Simulation summary

compound, system, functional, remark, "core-level P 2p3/2 binding energy (from the Fermi level, calibrated to one measured line) [eV]"
bare (110)-oriented tungsten surface, "P atom (in C4H10O2P; bonded to 2 O and C, and to W of the surface) of reacted BuPO3H2 (split into C4H10O2P (on W) and OH (on W)), surface coverage 0.67 nm⁻²", PBEsol ΔSCF on r2SCAN+rVV10 geometries, "its lab check passed, but had no case like this; other products may be lower", 131.74